CdSiAsP (Cc) by r2SCAN → root-mean-square displacement of Cd along one axis at 0 K 0.044 Å, root-mean-square displacement of Si along one axis at 0 K 0.049 Å, root-mean-square displacement of As along one axis at 0 K 0.041 Å, root-mean-square displacement of P along one axis at 0 K 0.049 Å
ordered BaTe0.75S0.25 (Pmmm) by r2SCAN+rVV10 → root-mean-square displacement of Ba along one axis at 0 K 0.042 Å, root-mean-square displacement of Te along one axis at 0 K 0.042 Å, root-mean-square displacement of S along one axis at 0 K 0.064 Å
RbNa2BO3 (Pmmn) by r2SCAN → root-mean-square displacement of Rb along one axis at 0 K 0.050 Å, root-mean-square displacement of Na along one axis at 0 K 0.062 Å, root-mean-square displacement of B along one axis at 0 K 0.055 Å, root-mean-square displacement of O along one axis at 0 K 0.065 Å
Y4N2Te2S (C2/m) by r2SCAN → root-mean-square displacement of Y along one axis at 0 K 0.038 Å, root-mean-square displacement of N along one axis at 0 K 0.056 Å, root-mean-square displacement of Te along one axis at 0 K 0.039 Å, root-mean-square displacement of S along one axis at 0 K 0.050 Å
BaC2 (C2/c) by r2SCAN → root-mean-square displacement of Ba along one axis at 0 K 0.043 Å, root-mean-square displacement of C along one axis at 0 K 0.084 Å
BaPt2S3 (P41212) by r2SCAN → root-mean-square displacement of Ba along one axis at 0 K 0.047 Å, root-mean-square displacement of Pt along one axis at 0 K 0.031 Å, root-mean-square displacement of S along one axis at 0 K 0.051 Å
B8O (Pm) by r2SCAN → root-mean-square displacement of B along one axis at 0 K 0.049 Å, root-mean-square displacement of O along one axis at 0 K 0.046 Å
Pt2GeO6 (C2/m) by r2SCAN+rVV10 → root-mean-square displacement of Pt along one axis at 0 K 0.025 Å, root-mean-square displacement of Ge along one axis at 0 K 0.035 Å, root-mean-square displacement of O along one axis at 0 K 0.049 Å
Pt2RbS3 (R-3m) by r2SCAN → root-mean-square displacement of Rb along one axis at 0 K 0.060 Å, root-mean-square displacement of Pt along one axis at 0 K 0.032 Å, root-mean-square displacement of S along one axis at 0 K 0.048 Å
D1a Ni4Mo by r2SCAN → root-mean-square displacement of Mo along one axis at 0 K 0.032 Å, root-mean-square displacement of Ni along one axis at 0 K 0.039 Å
IrMgBa2O6 (Fm-3m) by r2SCAN → root-mean-square displacement of Ba along one axis at 0 K 0.034 Å, root-mean-square displacement of Mg along one axis at 0 K 0.050 Å, root-mean-square displacement of Ir along one axis at 0 K 0.025 Å, root-mean-square displacement of O along one axis at 0 K 0.057 Å
wurtzite BeS by r2SCAN → root-mean-square displacement of Be along one axis at 0 K 0.065 Å, root-mean-square displacement of S along one axis at 0 K 0.046 Å